compound & system & method & mean P–Ge distance over 3 neighbors of the defect P atom in a 64-site cell with one k-point [Å] & total spin magnetic moment [μ_B] \\
\hline
germanium (Ge) & $\mathrm{Ga_{Ge}}$–$\mathrm{P_{Ge}}$ pair, experimental lattice constants, q = 0, C_3v point group & DFT (r2SCAN) & 2.407 & 0 \\